Simulation summary

* clean GaAs(110), reaction GaCl3(g) → GaCl2* + Cl* (dissociative adsorption; GaCl2 goes to the As atom and Cl to the Ga atom) at two bonded surface atoms (bare Ga and bare As), 1.35 nm² cell: r2SCAN+rVV10 Bader partial charge of the reacting arsenic atom at the transition state -0.72 e, Bader partial charge of the reacting chlorine atom at the transition state -0.63 e